Calculated properties

compound	space group	theory	result
CaO2 (calcium oxide)	I4/mmm	HSE	theoretical bandgap 5.04 eV
intermetallic Hf2Sn	P63/mmc	r2SCAN+rVV10	crystal density 12.49 g/cm^3; energy above the convex hull of competing phases 61 meV per atom; cohesive energy 5.97 eV/atom; electronic density of states at the Fermi level N(EF) 0.29 per eV per atom
Tl2SnO3 (thallium tin oxide)	Pnma	Meep, on r2SCAN with the gap of HSE06	metalens zone efficiency at 365 nm 42.1 %
Ca4YSe5 (calcium yttrium selenide)	I4/mmm	r²SCAN	average volume per atom 25.4 Å³ per atom
Li2MnSnSe4 (lithium manganese tin selenide)	Pc	r²SCAN	formation energy from the elements -0.97 eV/atom
intermetallic Li6Mg3Ga	P21/m	r²SCAN	crystal density 1.64 g/cm^3; energy above the convex hull of competing phases 26 meV per atom; cohesive energy 1.85 eV/atom; electronic density of states at the Fermi level N(EF) 0.33 per eV per atom
ordered ZnTe0.25Se0.75	R3m	HSEsol	magnetization M 0.00 μB per atom
SrNiAl4	Cmcm	GGA-PBEsol	electrical resistivity due to phonon scattering at 300 K along the least resistive direction 10.04 μΩ·cm; ratio of the resistivity along the least conductive direction to that along the most conductive 3.55; phonon-limited electrical resistivity at 77 K from the Ziman formula 2.91 μΩ·cm; phonon-limited temperature coefficient of resistivity α (300 K) 0.365 % per K; Drude relaxation time at 300 K 12.2 fs; plasma frequency (PBEsol) 4.68 eV